Calculated properties

Task: estimate the DFT (PBEsol) result for TaV2C3 (P4/nmm).
Answer: elastic constant C33 670.8 GPa, elastic constant C44 182.1 GPa, Poisson's ratio (Hill average) 0.226, longitudinal speed of sound in a polycrystal 8.158 km/s, transverse speed of sound in a polycrystal 4.852 km/s and elastic Debye temperature 752.3 K

Q: What does HSE06 hybrid DFT give for MgNi2Zn3 (P6/mmm)?
A: The elastic constant C33 is 213.8 GPa, the elastic constant C44 is 48.43 GPa, the Poisson's ratio (Hill average) is 0.302, the longitudinal speed of sound in a polycrystal is 5.033 km/s, the transverse speed of sound in a polycrystal is 2.683 km/s and the elastic Debye temperature is 366.0 K.